EtSH adsorbed on α-cristobalite SiO2(101) with 4.9 Si-H per nm² (coverage 0.61 per nm², intact) was studied in r2SCAN+rVV10, where its closest-contact distance between adsorbate H and surface Si atoms not bonded to each other equals 3.02 Å.